Computed values

F₈Hg₂KRh (P2/m) was studied in DFT (r2SCAN), where its energy separation ΔE to the next valence band equals 0.00 eV.
Within DFT (r2SCAN), NaErP2S6 (P-1) is found to have an energy separation ΔE to the next valence band of 0.10 eV.
As₂CsO₈Pa (P-3m1) was studied in DFT (r2SCAN), where its energy separation ΔE to the next valence band equals 0.00 eV.
BeH₄O₄P₂ (P4₁2₁2) was studied in r2SCAN+rVV10, where its energy separation ΔE to the next valence band equals 0.00 eV.
Within DFT (r2SCAN), Ho6WO12 (R-3) is found to have an energy separation ΔE to the next valence band of 0.00 eV.
BiFO (R-3m) was studied in DFT (r2SCAN), where its energy separation ΔE to the next valence band equals 0.64 eV.
K3CeAc3O8 (R-3m) was studied in DFT (r2SCAN), where its energy separation ΔE to the next valence band equals 0.00 eV.
Within DFT (r2SCAN), C₂CsRb (Pnma) is found to have an energy separation ΔE to the next valence band of 0.00 eV.
K₃Nb₂O₈Sc (P-3m1) was studied in DFT (r2SCAN), where its energy separation ΔE to the next valence band equals 0.01 eV.
AcInO₆Te (P-31c) was studied in DFT (r2SCAN), where its energy separation ΔE to the next valence band equals 0.00 eV.
As₃LiO₁₂Ti₂ (R-3c) was studied in DFT (r2SCAN), where its energy separation ΔE to the next valence band equals 0.04 eV.
Within DFT (r2SCAN), F₅H₄K (I4₁/a) is found to have an energy separation ΔE to the next valence band of 0.00 eV.
BO₈RbSi₃ (C2) was studied in DFT (r2SCAN), where its energy separation ΔE to the next valence band equals 0.12 eV.
Cl₄Cs₂InRb (P2/m) was studied in r2SCAN+rVV10, where its energy separation ΔE to the next valence band equals 1.63 eV.
Within DFT (r2SCAN), F₆KNaPt (P312) is found to have an energy separation ΔE to the next valence band of 0.00 eV.
N₃ReYb (C2/c) was studied in DFT (r2SCAN), where its energy separation ΔE to the next valence band equals 0.00 eV.